Crystal  Symmetry  System  Functional  Distance from Cu to its nearest atom (at the core, charge -1) [Å]  Löwdin charge of Cu (at the core, charge -1) [e]  Distance of its best site from the core's centre (charge -1) [Å]  Excess Voronoi volume of its best site in the clean core (charge -1) [%]
germanium  Fd-3m, no. 227  Cu interstitial at the 90° Shockley partial dislocation, Burgers vector 1/6⟨112⟩, line along ⟨110⟩, glide plane (111), core structure: glide set, with the single-period reconstruction, one defect per 16.1 Å of line  r²SCAN  2.28  0.78  0.9  1.3